Calculated properties

| Compound | Space group | Case | Theory | Remark | Ionization potential [eV] |
|---|---|---|---|---|---|
| monoclinic Pb5S2SeTe2 | C2/m | (010) surface plane, 8.7-Å-thick slab | GAM | - | 4.54 |
| PdSeO3 | C2/m | sheet, 3 layers | r2SCAN+rVV10 | - | 5.03 |
| monoclinic BiAgBaSe3 | P2_1/m | (010) surface plane, 4.3-Å-thick slab | HSE06 | - | 5.14 |
| tetragonal magnesium sulfate | I4_1/amd | (110) surface plane, 7.0-Å-thick slab | r²SCAN | - | 8.25 |
| NaLuSe2 | R-3m | (11-20) surface, 4.0 Å film | PBEsol | - | 5.63 |
| rhombohedral Zn4CdS2Se3 | R3m | (11-20) surface plane, 6.0-Å-thick slab | LDA | - | 5.89 |
| InSiS3 | - | 2D sheet | HSE06 | - | 6.67 |
| LiIrF6 | R-3 | (10-10) surface, 4.5 Å film | HSE06 | - | 9.13 |
| GaAl4P2Sb3 | Cm | (010) surface, 8.3 Å film | HSE06 | - | 5.47 |
| monoclinic Pt2HfS3Se3 | Cm | 2D sheet, 1L nanosheet | vdW-DF-C09 | doubtful | 5.66 |
| Ag2B2SSe3 | C2 | (100) surface, 4.5 Å film | HSE06 | - | 6.00 |
| Mo4TiS8Se2 | - | 2D sheet | TASK | doubtful | 5.77 |
| CdI2-type hafnium diselenide | - | 2D sheet, 1L nanosheet | LDA+SOC | - | 5.55 |
| hexagonal SnGe | P6_3/mmc | (0001) surface plane, 14.1 Å layer with hydrogen surface passivation | HSE06 | - | 4.69 |
| orthorhombic Zn2BeS3 | Imm2 | (010) surface plane, 21.9-Å-thick slab | r2SCAN+D3(BJ)-ATM | - | 6.25 |
| frankdicksonite (barium fluoride) | - | (110) surface plane, 6.5-Å-thick slab | r2SCAN+rVV10 | - | 6.53 |
| tetragonal PbCa4Te5 | I4/mmm | (100) surface plane, 4.5-Å-thick slab | r²SCAN | - | 5.11 |
| Ga2TeS | - | neutral S vacancy in a sheet, 48-atom cell | LDA | doubtful | 5.01 |
| WMoO6 | Pm | sheet, 2 layers | r²SCAN | doubtful | 8.10 |
| CuPt-ordered In2PAs | R3m | (11-20) surface, 4.2 Å film | WC | - | 5.20 |
| scandium oxyiodide | - | 2D sheet | HSE12 | - | 6.55 |
| silicon carbide | - | P-on-Si substitution in a sheet, 4.17% P doping | r²SCAN | - | 3.22 |
| monoclinic BiAuMgTe3 | P2_1/m | (010) surface plane, 8.8-Å-thick slab | HSE12s | - | 5.63 |
| orthorhombic copper germanium sulfide | Imm2 | (100) surface plane, 7.5-Å-thick slab | HSE06 | - | 5.86 |